{"formula": "host Si-O bond close to the interface of an amorphous SiO2 film on amorphous InGaZnO4", "case": "0.1 Å into the amorphous InGaZnO4 from interface 2, total charge 0, reaction: Si-O + HF → Si-F + H-O", "xc": "HSE06 + transition-state theory with a kT/h prefactor", "remark": "one path at one site in one model; may include a change elsewhere in the stack; not checked against measurements", "log10 of the zero-point-corrected forward rate per second (at 125 °C)": -5.0, "log10 of the zero-point-corrected forward rate per second (at 400 °C)": 2.5, "log10 of the zero-point-corrected reverse rate per second (at 125 °C)": -1.2, "log10 of the zero-point-corrected reverse rate per second (at 400 °C)": 4.8}